Calculated properties

| Formula | Space group | System | Theory | Remark | Result |
|---|---|---|---|---|---|
| gas-phase reaction InH2(NH2) → InH2 + NH2 | - | - | ωB97M-V//PBE0-D3(BJ) | not checked against measurements | DH_298 (bond dissociation enthalpy) 326.9 kJ/mol; ΔG (298 K, 1 bar) 283 kJ/mol; ΔG (500 K, 1 bar) 253 kJ/mol; ΔG (700 K, 1 bar) 225 kJ/mol |
| Al(CH3CH(CH2)CH3)Cp* → Al(CH3CH(CH2)CH3)* + Cp* on Al/Co-terminated CoAl(110) (* = adsorbed) | - | - | harmonic transition-state theory on rev-vdW-DF2 | this method missed its lab check on barriers; the program warned about an electronic state | base-10 logarithm of the forward reaction rate constant in s⁻¹ at 200 °C 8.8; base-10 logarithm of the forward reaction rate constant in s⁻¹ at 300 °C 9.6; base-10 logarithm of the forward reaction rate constant in s⁻¹ at 400 °C 10.2 |
| the reaction AlH(CH3)Cl* → AlH(CH3)* + Cl* on Al/Rh-terminated RhAl(110) | - | - | harmonic transition-state theory on optB88-vdW//rev-vdW-DF2 | the same calculation in rev-vdW-DF2 missed its lab check on barriers; a bond is so stretched that an adsorbate may be little more than its pieces | log10 of the reverse rate coefficient in s⁻¹ per surface site at 300 °C, for unit coverages of the reacting species 12.2 |
| cluster of 4 Ag atoms on Si(111) terminated by a single H on each top Si atom | - | most stable cluster geometry obtained, surface reaction not included | HSE06+D3(BJ)//r2SCAN+rVV10 | the same calculation in r2SCAN+rVV10 missed its lab check; rests on an intact structure that is metastable against reacting with the surface | Eb/n relative to isolated adatoms (positive = attractive) 0.91 eV; Eb = (E_slab + n E_atom − E_cluster/slab)/n 1.44 eV; ΔE of fission into supported clusters of size 2 and 2 1.05 eV |
| amorphous SiO2 surface with an OH density of 4.1 nm⁻² | - | reaction [C4H10O3P]* + Ru(chd)(CO)3 → [C4H10O3P]Ru(chd)(CO)2* + CO (Ru(chd)(CO)3 = tricarbonyl(1,3-cyclohexadiene)ruthenium) at a full inhibitor layer of butylphosphonic acid (bound by BuPO3H2 + OH* → PC4H10O3* + H2O; 3.4 per nm²), less one molecule per cell,, 1.45 nm² surface unit cell | rev-vdW-DF2//r2SCAN+rVV10 | not checked against measurements; one patch of a glass that a learned potential made; the slab has a lower form | reaction energy to the adsorbed products, relative to the separated reactants 0.62 eV; energy of the separated products relative to the separated reactants 0.81 eV |
| TiN (titanium nitride) | Fm-3m | brittle cleavage parallel to the (311) crystallographic plane, cleavage between adjacent N and Ti planes spaced 0.64 Å apart | r2SCAN meta-GGA | - | number of broken bonds per unit area 33.7 per nm²; longitudinal elastic constant normal to the plane 588 GPa |
| single Ti atom on freestanding 1H-phase WS2 monolayer with both S atoms removed from each of two neighbouring columns | - | at its final position after adsorption | r2SCAN+rVV10 | this method missed its lab check | perpendicular distance from the mid-plane of the sheet 1.81 angstrom |
| gas-phase dissociative ionization e⁻ + BHMe → BMe + H⁺ + 2 e⁻ | - | - | B2GP-PLYP-D3(BJ)//ωB97X-D3(BJ) | not checked against measurements | 0 K thermochemical threshold energy 16.78 eV |
| clean Si(001)-(2×1) with one Sb substituted at the closest like top-layer site that is not bonded to the reaction site | - | reaction SiH4(g) → SiH3* + H* (dissociative adsorption) at the two atoms of one dimer (bare Si and bare Si), surface cell area 2.36 nm² | r2SCAN+rVV10 | - | transition-state interatomic distance of the Si–Si bond made in the reaction 2.82 angstrom; d(H–Si) at the TS (bond formed) 1.61 angstrom; transition-state interatomic distance of the Si–H bond broken in the reaction 1.71 angstrom; νi(TS), lower bound 177 cm-1 |
| gas-phase dissociative electron attachment e⁻ + NHEt → C2H5⁻ + NH | - | parent molecule: ethylaminyl radical | B2GP-PLYP-D3(BJ)//ωB97X-D3(BJ) | not checked against measurements | 0 K thermochemical threshold energy 3.59 eV |
| the aqueous equilibrium [Ge(H3SiO4)(OH)4]⁻ ⇌ [Ge(H2SiO4)(OH)4]²⁻ + H⁺ | - | ligand, in any protonation state: silicate | PBE0-D3(BJ)/SMD//B3LYP-D4 with no outer waters and a literature proton hydration energy | the same calculation in ωB97M-V/SMD missed its lab check; the method's mean absolute error on like measurements is 4.1 log units | −log₁₀ Ka (T = 25 °C) 18.3 |
| a free-standing (011) film of 8 cation layers cut from polar orthorhombic (Pca21) ZrO2 | - | polar axis c, with 1 × (F⁻ added on the positive face and O replaced by F on the negative face) per 38 Å² cell | r2SCAN on r2SCAN+rVV10 geometries | not checked against measurements | surface energy per unit area (mean of both faces, relative to the crystal and free HF and H2O at 0 K) 0.89 J/m2; E − E_ref (ref.: bulk monoclinic P21/c with isolated HF and H2O at 0 K) 313.7 meV per cation; parent-crystal ΔE vs. bulk monoclinic (P21/c) 50.0 meV per cation; vacuum level of the positively polarized surface relative to the negatively polarized surface 1.97 eV |
| the reaction SiBr2* → SiBr* + Br* on Si-terminated Mo3Si(110) | - | - | optB88-vdW//rev-vdW-DF2 | the same calculation in rev-vdW-DF2 missed its lab check | forward barrier Ea,fwd, referenced to the adsorbed reactant 0.26 eV; transition-state energy relative to the gas-phase reactant -2.21 eV |
| B_Ru substitutional defect in the outermost plane of the stepped Ru(10-15) facet | - | - | RPBE on rescaled rev-vdW-DF2 geometries | the same calculation in rev-vdW-DF2 missed its lab check on pure metals | substitutional impurity formation energy (μ_B set by gaseous BH3 minus 3/2 H2, μ_Ru by bulk solid Ru) -0.99 eV; energy of the impurity at this site relative to the same kind of site 3.9 Å deep (negative means more stable here) -2.05 eV |
| atomic N adlayer on Co/Si-terminated CoSi2(110) | - | 1.21 nm² surface supercell | r2SCAN+rVV10//rev-vdW-DF2 | not checked against measurements; the surface itself rearranges; may be too high, as it was run without spin | mean reaction energy per adsorbate for forming the adlayer from N2(g), at 4.9 nm⁻² -0.68 eV |
| single Y atom on unsupported monolayer hexagonal BN with a six-atom ring hole passivated by 6 H, one per rim atom | - | - | RPBE on r2SCAN+rVV10 geometries | the same calculation in r2SCAN+rVV10 missed its lab check | adsorption energy at the most stable site, relative to the isolated atom (positive = bound) 0.36 eV; energy of the transition state for crossing the sheet, with the free atom as zero 0.25 eV; most favourable site energy, adatom on the perfect sheet taken as zero -0.41 eV; energy relative to an adatom on the pristine sheet at the transition state for passing through 0.20 eV |
| loss of one H atom from adsorbed CH3CCH to the surface, forming CH2CCH* and H*, on Al-terminated CuAl2(001) (θ phase) | - | - | optB88-vdW//rev-vdW-DF2 | not checked against measurements | reaction energy E_rxn, non-interacting separate adsorbates 0.11 eV |
| amorphous InGaZnO4 cooled from the melt at 270 K/ps | - | In atom (bonded to 5 O; to 6 O without the defect; 2.36 Å from the defect) at an O vacancy (charge +2; the missing O was bonded to 2 In and 2 Zn; nearest metals In at 2.4 Å, Zn at 2.4 Å, In at 2.4 Å, Zn at 2.5 Å and Zn at 3.2 Å) | r2SCAN meta-GGA | not checked against measurements; a learned potential made the glass; without the cell's charged background, about 0.2 eV higher per unit of positive charge; with the core hole its sign may differ | initial-state In 1s core-level binding energy shift relative to the In average in the defect-free film 0.57 eV; In 1s binding energy shift in the initial-state approximation, relative to the same atom without the defect 0.28 eV |
| freestanding HfO2 thin film with (111) orientation and 4 cation layers derived from the R3 bulk structure | - | indexed to lattice parameters 5.1, 5.1 and 5.1 Å, clean slab, sides designated by its bulk-truncated polarization | HSE06 on r2SCAN+rVV10 geometries | not checked against measurements; the film left that phase as it relaxed, and what it became depends on the search; the k-mesh can miss a band edge | ionization energy at the positive polar face 6.08 eV; VBM depth below the vacuum level of the negative polar face 7.99 eV; electron affinity of the positive polar surface 1.79 eV; electron affinity of the negative polar surface 3.70 eV; theoretical bandgap (counting any surface states) 4.29 eV |
| Si-substituted Al0.75Sc0.25N in the zinc blende structure, 6.25% of cation sites, charge-balanced by empty cation sites (2.08% of cation sites) | - | fully relaxed, single Al32Sc12Si3N48 SQS | HSE06 on r2SCAN+rVV10 geometries | this method missed its lab check | theoretical bandgap (counting any defect levels) 3.03 eV |
| bond-breaking step HCOOH* → HCOO* + H* on oxygen-precovered molybdenum (110), 6.2 O nm⁻² | - | 1.12 nm² surface supercell | harmonic transition-state theory on rev-vdW-DF2 | this method missed its lab check on clean surfaces' barriers; the barrier may be too high, as the path starts above the reactants' lowest state; any barrier to entering the layer is left out | log₁₀ of the reaction probability per gas-surface collision at 300 °C, without blocking by the layer 0.0 |
| Cu (copper) | Fm-3m | Ru_Cu-H_i pair, 108-site cell, d_pair = 1.73 Å, 4 host neighbors in common, CN(H–Cu) = 5 | r2SCAN meta-GGA | - | d_min(H-Cu) 1.87 angstrom |
| Ni(Me-amd)2 adsorbed on Si-terminated NiSi2(111) | - | Me-amd: N,N'-dimethylacetamidinate | detailed balance with unit sticking on optB88-vdW//rev-vdW-DF2 | the same calculation in rev-vdW-DF2 missed its lab check on binding energies | log10 of the thermal desorption rate constant k_des in s⁻¹ at 200 °C -21.4; log10 of the thermal desorption rate constant k_des in s⁻¹ at 300 °C -14.0; log10 of the thermal desorption rate constant k_des in s⁻¹ at 400 °C -8.8 |
| gaseous MoOF2⁻ | - | doublet, anion of: difluorooxomolybdenum | r2SCAN-D4//ωB97X-D3(BJ) | - | relative electronic energy of the quartet state (doublet = 0) 0.26 eV |